PBEsol predicts that the type-B ledge (close-packed, with a triangular microfacet as its riser) on the (111)-oriented surface of nickel in Fm-3m (unreconstructed, one layer high, from the vicinal (331) surface with terraces 5.0 Å wide, for the Ni atom with 9 neighbours within 2.94 Å) has an outward displacement from the bulk site (normal to the vicinal surface) of -0.01 Å, a mean change in its bond lengths from the bulk of -0.8 %, a centre of its occupied d states (relative to the Fermi level) of -1.85 eV and an atomic magnetic moment of 0.71 μB. r²SCAN gives the zirconium nitride(1 1 0) surface in Fm-3m (16.2 Å slab, relaxed in the 1×1 cell, cut between atomic planes 1.62 Å apart, with Zr and N outermost on both sides, for the N atom 0.08 Å below the outermost atom) (remark: r2SCAN probably overstates the clean faces' magnetism) an outward displacement from the bulk site of -0.13 Å, a lateral displacement from the bulk site of 0.00 Å, a Bader charge of -1.76 e, a shortest N-Zr distance of 2.14 Å and an atomic magnetic moment of 0.01 μB. PBEsol gives a kink in the [011]-oriented step on the (100) surface of rhodium in Fm-3m (unreconstructed, from the vicinal (11 -2 1) surface with kinks 8.0 Å apart and terraces 9.8 Å wide, mean over the Rh atoms with 10 neighbours within 3.20 Å) an outward displacement from the bulk site (normal to the vicinal surface) of 0.03 Å, a mean change in its bond lengths from the bulk of -0.5 % and a centre of its occupied d states (relative to the Fermi level) of -2.75 eV. r²SCAN gives the aluminum phosphide(1 0 0) surface in F-43m (19.2 Å slab, relaxed in the 1×1 cell, cut between atomic planes 1.37 Å apart, with Al outermost on one side and P on the other, on the side cut with Al outermost, for the P atom 1.39 Å below the outermost atom) (remark: may depend on the slab's thickness) an outward displacement from the bulk site of 0.01 Å, a lateral displacement from the bulk site of 0.00 Å, a Bader charge of -2.12 e, a shortest P-Al distance of 2.381 Å and an atomic magnetic moment of 0.05 μB. PBEsol gives the open ledge with line direction [1-100] on the (0001)-oriented surface of titanium in P6₃/mmc (unreconstructed, one layer high, from the vicinal (11-27) surface with terraces 5.1 Å wide, with two sorts of step in turn, for the Ti atom with 9 neighbours within 3.41 Å) an outward displacement from the bulk site (normal to the vicinal surface) of 0.08 Å, a mean change in its bond lengths from the bulk of -0.3 % and a centre of its occupied d states (relative to the Fermi level) of -1.02 eV.